According to DFT-LDA, a sheet of Zr2S3Se (on the lattice of Mo2S3Se) (remark: doubtful) has an E_vac − EF of 5.7 eV.
At the SCAN level, Ti₂CN (R-3m) shows an electronic DOS in a window of about ±0.2 eV centered on the Fermi energy of 0.319 states/eV per atom and an average Fermi velocity of 6.187 10⁵ m/s.
According to DFT (PBE), CO2 (I-4m2) (remark: doubtful) has a harmonic average of the effective mass of holes over crystal directions of 2.175 mₑ.
According to PBE0@PBE, YTeCl (P6₃mc) has a calculated E_gap of 3.0 eV.